Computed values

Ti6Al2O (P-3m1); MACE-MPA-0 (machine-learned potential); mean atomic volume 15 Å³ per atom